First-principles data

Zn2AsBr [P3m1]; DFT-PBEsol; lowest Γ-point phonon frequency excluding acoustic modes (imaginary reported as negative) 33.07 cm⁻¹
CdI2-type nickel dioxide, (0001) in-plane biaxial strain of -1.5%; PET-OMAD-S+D3(BJ) (machine-learned potential); lowest Γ-point phonon frequency excluding acoustic modes (imaginary reported as negative) 498.7 cm⁻¹
BaCoAgIn2 [No. 107]; SevenNet-0 (machine-learned potential); lowest Γ-point phonon frequency excluding acoustic modes (imaginary reported as negative) 52.79 cm⁻¹
2H-germanium, (10-10) in-plane biaxial strain of -2.4%; SCAN (remark: doubtful: the k-mesh, or the interpolation on it, may be too coarse); lowest Γ-point phonon frequency excluding acoustic modes (imaginary reported as negative) 49.23 cm⁻¹
TaNbBi2 [Pc]; PET-OMAD-S (machine-learned potential); lowest Γ-point phonon frequency excluding acoustic modes (imaginary reported as negative) 42.49 cm⁻¹
SnWS4 [No. 74]; MACE-MPA-0 (machine-learned potential); lowest Γ-point phonon frequency excluding acoustic modes (imaginary reported as negative) -154.5 cm⁻¹
KAl2Ga [No. 216]; DFT-PBEsol; lowest Γ-point phonon frequency excluding acoustic modes (imaginary reported as negative) 106.8 cm⁻¹
WMo2N3 [P-6m2]; PET-OMat-S (machine-learned potential); lowest Γ-point phonon frequency excluding acoustic modes (imaginary reported as negative) 80.65 cm⁻¹
LaYLu2O6 [P4/mmm]; DFT-PBEsol; lowest Γ-point phonon frequency excluding acoustic modes (imaginary reported as negative) -256.8 cm⁻¹
NbW [No. 65], ε = +1.5% along [010], all other strain components zero; DFT-PBEsol; lowest Γ-point phonon frequency excluding acoustic modes (imaginary reported as negative) 169.3 cm⁻¹
Ca2ZnMoO6 [I4/m]; MACE-MPA-0 (machine-learned potential); lowest Γ-point phonon frequency excluding acoustic modes (imaginary reported as negative) -144.3 cm⁻¹
Ti [P6/mmm], +2% biaxial strain in the (10-10) plane; PET-OMAD-S (machine-learned potential); lowest Γ-point phonon frequency excluding acoustic modes (imaginary reported as negative) 95.41 cm⁻¹
Cs2S [P63/mmc]; DFT-PBEsol; lowest Γ-point phonon frequency excluding acoustic modes (imaginary reported as negative) 21.59 cm⁻¹; ⟨ε_∞⟩ 4.538
W4CoNi [No. 166]; EAM (force field) (remark: doubtful: it relaxed to a cell whose proportions differ from the given one's by over 8%); lowest Γ-point phonon frequency excluding acoustic modes (imaginary reported as negative) 65.25 cm⁻¹
CaZnO2 [No. 115], (001) in-plane biaxial strain of +1.5%; MACE-MPA-0+D3(BJ) (machine-learned potential); lowest Γ-point phonon frequency excluding acoustic modes (imaginary reported as negative) 165.2 cm⁻¹
ordered AlSb0.25As0.75 [No. 215]; DFT-PBEsol; lowest Γ-point phonon frequency excluding acoustic modes (imaginary reported as negative) 78.13 cm⁻¹; n_e − n_o 0.000